Calculated properties

compound	space group	case	method	remark	result
D019 Ti3Sn	P6_3/mmc	-	vdW-DF3-opt1	-	density of states within about 0.4 eV of the Fermi level 1.257 states/eV per atom
monoclinic ordered Sn0.5Ge0.5HfBr6	C2/m	-	WC	doubtful: it includes the strain energy of another functional's geometry	energy of mixing from SnHfBr6 and GeHfBr6 in the C2/m structure 0.705 meV/atom
monoclinic Mn4FeNi5	P2/m	-	MEAM (force field)	-	volume 12 Å³ per atom
NiAs-type PtSn	-	Y_Pt, 1 in 16	DFT (PBEsol)	doubtful	substitution energy 1.3 eV
(110)-oriented tetragonal TaAu5 surface	P4/mmm	6.2 Å film	hybrid DFT (HSE06)	-	calculated band gap 0.0 eV
Nb6Ru7	R-3m	(10-11) surface, 4.4 Å film	DFT (r2SCAN)	-	mean distance to the nearest neighbour 2.522 Å; distance between the film's outermost nuclei 3.459 Å; shortest distance between two atoms 2.476 Å
(001)-oriented orthorhombic Sc3BiTe2 surface	Immm	12.4 Å film	DFT (r2SCAN)	-	mean distance to the nearest neighbour 2.911 Å; distance between the film's outermost nuclei 10.84 Å; shortest distance between two atoms 2.830 Å
rhombohedral strontium orthovanadate	R-3m	Mg_V, 1 in 4	r²SCAN+rVV10	-	net spin moment of the cell 3 μB; largest spin moment on one atom 0.740 μB